* yttrium solute at the Σ3[1-10](111) symmetrical tilt grain boundary in body-centered cubic molybdenum, most energetically favourable site, 1 impurity atom per 0.69 nm²: r2SCAN minimum Y-Mo distance from the solute 2.76 Å, q_Bader of the Y solute 1.37 e, site volume of the Y solute from Voronoi tessellation 19.3 Å³